First-principles data

When the (100) surface of In2Ga3As2Sb3 in Imm2 (4.3 Å film) is calculated with rev-vdW-DF2, the calculated Eg^dir is 0.558 eV. We ran HSE on V_S[0] (site 1 of 3) in triclinic ordered W0.75Mo0.25S0.75Te1.25 in P1 (relative to the pure elements, supercell of 24 atoms) (remark: doubtful: it includes the strain energy of another functional's geometry) and found that its defect formation enthalpy ΔHf is 3.57 eV. When Nb_Mo (site 2 of 2) in rhombohedral Mo2AlC in R3m (1/14 substitution) is calculated with r²SCAN, the cell parameter a is 3.016 angstrom, the c lattice constant is 20.28 angstrom, the average bond length at the dopant site (3 nearest neighbors) is 2.149 angstrom and the relative change in mean atomic volume is 0.690 %. When orthorhombic ordered Mg0.75Zn0.25Se0.625S0.125Te0.25 in Fmm2 is calculated with PBEsol+D3(BJ) (remark: doubtful: it includes the strain energy of another functional's geometry), the excess enthalpy over a mechanical mixture of Pmm2 Mg3ZnSe3Te and Pmm2 Mg3ZnS3Te is 0.249 meV atom⁻¹. When the trigonal Cs2TaBr6 (0001) surface in P-3m1 (d_slab = 6.3 Å) is calculated with r2SCAN+SOC, the DOS near EF (about ±0.2 eV) is 1.039 states/eV per atom. When V_B[0] (site 2 of 2) in trigonal In2BAs3 in P3m1 (relative to the pure elements, supercell of 48 atoms) is calculated with r²SCAN (remark: doubtful), the defect formation enthalpy ΔHf is -0.54 eV. When the tetragonal CsNa2TaS4 (100) surface in I-42m (d_slab = 3.6 Å) is calculated with HSE, the mean nearest-neighbor separation is 2.547 angstrom, the slab thickness between the outermost nuclei is 2.534 angstrom and the shortest interatomic distance is 2.285 angstrom. We ran GGA-PBEsol on orthorhombic Hf2MoPtSi2 in Pmn21 and found that its average volume per atom is 16.1 Å3/atom. When the orthorhombic ordered Cd0.5Hg0.5S0.5Se0.5 (100) surface in Pmn21 (d_slab = 8.5 Å) is calculated with r²SCAN, the surface energy per unit area is 0.25 J/m2. When orthorhombic LaCuAl3 in Fmm2 is calculated with MACE-MPA-0 (machine-learned potential), the Hill-averaged shear modulus GH is 51.14 GPa, the E_Hill is 126.2 GPa, the C11 is 141.4 GPa, the C12 is 33.22 GPa, the C13 is 59.62 GPa and the C33 is 125.7 GPa. We ran GGA-PBEsol on Ag_Ir (site 1 of 2) in tetragonal Zr2MnIr2CuAl2 in P-4m2 (1/8 substitution) and found that its DOS near EF (about ±0.4 eV) is 0.547 states/eV per atom. We ran r2SCAN+rVV10 on rhombohedral CoPdGe4 in R-3m and found that its DOS near EF (about ±0.4 eV) is 0.339 states/eV per atom.